{"formula": "P63/mmc MoTe2(0001) on Fm-3m SrO(100)", "xc": "r2SCAN+rVV10", "W_sep [J/m²]": 0.378, "shortest nearest-neighbor distance across the interface [Å]": 3.52, "interfacial dipole [eV]": 0.545}